DFT results

Crystal; Space group; Case; expt.; Theory; Remark; Result
YSc₇N₈ (yttrium scandium nitride); P4/mmm; -; -; DFT-HSE06; -; "computed widest gap near the Fermi level 0.879 eV; computed gap between filled and empty levels 0.879 eV"
Cs₂PdHgCl₆ (cesium palladium mercury chloride); I4/mmm; Cs-site K (K_Cs), 1/6 substitution; -; DFT-HSE06; -; "computed widest gap near the Fermi level 2.369 eV; computed gap between filled and empty levels 2.369 eV"
K₄H₃F; I4/mmm; -; -; mBEEF; -; "computed widest gap near the Fermi level 4.531 eV; computed gap between filled and empty levels 4.531 eV"
GeBi₂Te₄; R3̄m; Ge-site Rh (Rh_Ge), 1/4 substitution; undoped GeBi2Te4 (trigonal, R-3m): band gap = 0.19 eV; DFT-HSE06; -; "computed widest gap near the Fermi level 0.629 eV; computed gap between filled and empty levels 0.000 eV"
CdZn₅O₆ (cadmium zinc oxide); C2/m; -; -; DSH; -; "computed widest gap near the Fermi level 2.987 eV; computed gap between filled and empty levels 2.987 eV"
KMnCl₃ (potassium manganese chloride); P1̄; Mn-site Fe (Fe_Mn), 1/6 substitution; -; DFT-HSE06; doubtful; computed widest gap near the Fermi level 3.985 eV
Hg₃ZnSe₄ (mercury zinc selenide); I4̄2m; neutral Se monovacancy (V_Se), 32 atoms per supercell; -; DFT-r2SCAN; -; "computed widest gap near the Fermi level 0.524 eV; computed gap between filled and empty levels 0.524 eV"
AlN (aluminum nitride); Fm3̄m; Al-site Mo (Mo_Al), 1/27 substitution; undoped AlN (phase not stated): band gap = 6.2 eV (extrapolated to 0 K, Varshni fit); DFT-HSE06; -; "computed widest gap near the Fermi level 2.639 eV; computed gap between filled and empty levels 2.639 eV; net spin moment of the cell 3 μB; largest spin moment on one atom 1.769 μB"
GeSi₄C₄Sn; I4̄; Ge-site Pb (Pb_Ge), 1/4 substitution; -; DD-r²SCANH; -; "computed widest gap near the Fermi level 1.492 eV; computed gap between filled and empty levels 1.492 eV"
SrCaPb₂Te₄ (strontium calcium lead telluride); P2/m; neutral interstitial Pb (Pbᵢ), 32 atoms per supercell; -; DFT-HSE06; -; "computed widest gap near the Fermi level 1.053 eV; computed gap between filled and empty levels 1.053 eV"
AgNCO; R3̄; -; -; DD-r²SCANH; -; "computed widest gap near the Fermi level 5.695 eV; computed gap between filled and empty levels 5.695 eV"
scheelite-type YVO₄; -; -; YVO4 (I41/amd): band gap = 3.7 eV (host lattice of activated phosphor); r²SCAN0; -; "computed widest gap near the Fermi level 5.419 eV; computed gap between filled and empty levels 5.419 eV"
GeSiO4; P2221; -; -; DFT-HSE06; -; "computed widest gap near the Fermi level 6.516 eV; computed gap between filled and empty levels 6.516 eV"
KNaLaNbO₅; P4/nmm; Nb-site Sn (Sn_Nb), 1/4 substitution; -; DFT-HSE06; -; "computed widest gap near the Fermi level 4.184 eV; computed gap between filled and empty levels 0.751 eV; net spin moment of the cell 1 μB; largest spin moment on one atom 0.237 μB"
GeSe₂; I4̄2d; neutral Ge monovacancy (V_Ge), 30 atoms per supercell; undoped GeSe2 (amorphous): optical gap = 2.2 eV (optical absorption); SCAN; -; "computed widest gap near the Fermi level 1.996 eV; computed gap between filled and empty levels 1.996 eV"
NaHS; R3m; S-site Sb (Sb_S), 1/12 substitution; -; r²SCANh; -; "computed widest gap near the Fermi level 2.571 eV; computed gap between filled and empty levels 0.000 eV; net spin moment of the cell 1 μB; largest spin moment on one atom 0.535 μB"
CdHg3S2Te2; Amm2; -; -; PBEsol0; -; "computed widest gap near the Fermi level 0.761 eV; computed gap between filled and empty levels 0.761 eV"
zinc-blende InAs; F-43m; Ti substituting for In, 1 in 16; undoped InAs (cubic, F-43m): band gap = 0.36 eV (300 K); DFT-r2SCAN; doubtful: the run may have ended in a false, metastable or unconverged electronic or spin state; "computed widest gap near the Fermi level 0.506 eV; computed gap between filled and empty levels 0.000 eV"
BaAg₂F₈ (barium silver fluoride); I422; neutral Ag monovacancy (V_Ag), 33 atoms per supercell; -; DFT-HSE06; doubtful; computed widest gap near the Fermi level 2.217 eV
KAlC₂O₆; R3̄; -; -; HSE03; -; "computed widest gap near the Fermi level 6.516 eV; computed gap between filled and empty levels 6.516 eV"
MgHgS₂ (magnesium mercury sulfide); I4̄2d; S-site Cl (Cl_S), 1/16 substitution; -; DFT-HSE06; -; "computed widest gap near the Fermi level 2.164 eV; computed gap between filled and empty levels 0.000 eV"
Bi₂Se₃O₁₀; C2/c; -; -; r²SCAN+rVV10; -; "computed widest gap near the Fermi level 4.020 eV; computed gap between filled and empty levels 4.020 eV"
MgAg₂GeS₄; I4̄; S-site Se (Se_S), 1/16 substitution; -; HSEsol; -; "computed widest gap near the Fermi level 2.325 eV; computed gap between filled and empty levels 2.325 eV"
NaLiZnO₂ (sodium lithium zinc oxide); P3m1; -; -; HSEsol; -; "computed widest gap near the Fermi level 3.330 eV; computed gap between filled and empty levels 3.330 eV"